Computed values

formula & space group & system & theory & remark & surface formation energy [J/m^2] \\
\hline
(001)-oriented Nb$_{3}$Ru surface & No. 63 & 6.8 Å slab & MS-B86bl & doubtful: it includes the strain energy of another functional's geometry & 2.57 \\
(110)-oriented RuFeIrSi surface & No. 216 & 6.2 Å slab & r²SCAN+rVV10 & doubtful: it includes the strain energy of another functional's geometry & 2.41 \\
La3Pt2NiSn3 & P-62m & (10-10) surface, 13.1 Å film & r²SCAN & - & 1.12 \\
Sr2AuCu & P21/m & (010) surface, 6.7 Å film & HSE & doubtful: it includes the strain energy of another functional's geometry & 0.57 \\
PbS2 & Pnnm & (100) surface, 10.8 Å film & MACE-MPA-0 (machine-learned potential) & - & 0.35 \\
Ba2Al & C2/m & (010) surface, 9.1 Å film & MS-B86bl & doubtful: it includes the strain energy of another functional's geometry & 0.29 \\
(110)-oriented AgSnSb surface & No. 216 & 4.8 Å slab & SevenNet-0 (machine-learned potential) & - & 0.27 \\
(110)-oriented NH$_{4}$At surface & No. 215 & 12.3 Å slab & DFT-LDA & doubtful: it includes the strain energy of another functional's geometry & 0.21 \\
(100)-oriented Ir$_{8}$Co surface & No. 139 & 8.0 Å slab & MACE-MPA-0 (machine-learned potential) & - & 2.88 \\
(010)-oriented Na$_{6}$CdGe$_{2}$ surface & No. 12 & 5.2 Å slab & r²SCAN & - & 0.34 \\
Ba2MgSn6 & P-3m1 & (10-10) surface, 12.0 Å film & GGA-PBEsol & - & 0.48 \\
(11$\bar{2}$0)-oriented ordered Hf$_{1.5}$Ti$_{0.5}$BiP surface & No. 156 & 7.5 Å slab & r²SCAN & - & 1.47 \\
(110)-oriented Cs$_{3}$IrH$_{6}$ surface & No. 225 & 12.7 Å slab & HSE & - & 0.27 \\
(010)-oriented CsClF$_{2}$ surface & No. 12 & 12.1 Å slab & HSE & - & 0.13 \\
(001)-oriented TaVSi surface & No. 62 & 11.8 Å slab & r²SCAN & - & 3.02 \\
(010)-oriented TaWMo$_{2}$ surface & No. 44 & 6.7 Å slab & EAM (force field) & - & 2.27 \\